| Crystal | Symmetry | System | Theory | Remark | Formation energy per atom [eV per atom] |
|---|---|---|---|---|---|
| SnPdTh | F4̄3m | - | DFT-PBEsol | - | -0.90 |
| BaAs₂ | P6/mmm | - | DFT-PBEsol | - | -0.79 |
| ordered Ba₀.₅Ca₀.₅TiO₃ | Pmm2 | - | DFT-PBEsol | - | -3.21 |
| Co₃ScC | Pm3̄m | - | SCAN | doubtful: it includes the strain energy of another functional's geometry | -0.19 |
| WTaN₂ | P4/mmm | - | MACE-MPA-0 (machine-learned potential) | - | -0.40 |
| ordered Hf₀.₈Zr₀.₂C | I4/mmm | - | PET-OMat-S (machine-learned potential) | - | -0.99 |
| Al₂CoRu | P4/mmm | - | DFT-PBE | doubtful: it includes the strain energy of another functional's geometry | -0.59 |
| ordered SnSSe₀.₅Te₀.₅ | - | two-dimensional (2D) nanosheet | PET-OMat-S (machine-learned potential) | doubtful: the cells may differ in a second way, such as a distortion that only some of them made, so their differences needn't come from the stated change | -0.25 |
| ordered In₀.₂₅Ga₀.₇₅P | P3m1 | - | MACE-MPA-0 (machine-learned potential) | - | -0.35 |
| CuBa₂H₆ | Cmce | - | DFT-PBEsol | - | -0.36 |
| VCu₄O₄ | I4̄ | - | DFT (LDA) | - | -1.24 |
| CdPbPSb | R3m | - | DFT-PBEsol | - | 0.21 |